Formula & System & Functional & Remark & Binding energy of the Ru 3d5/2 photoemission line (zero at the Fermi level, calibrated using one measured line) [eV] & Binding energy offset of the ruthenium 3d5/2 photoemission peak from the substrate's own peak [eV] & Initial-state contribution to the substrate-referenced ruthenium 3d5/2 binding-energy shift [eV] & Ru 3d5/2 XPS shift due to final-state effects, measured from the substrate's own peak [eV] \\
\hline
clean Ru(0001) & surface Ru atom (bonded to 9 Ru, and to N of the adsorbate; 0.2 Å above the adsorbate-free surface's top heavy atom) beside intact adsorbed Hf(NEt2)4, coverage 0.63 per nm² & r²SCAN ΔSCF on r²SCAN+rVV10 geometries & its lab check passed, but had no case like this & 279.76 & -0.24 & -0.20 & -0.04 \\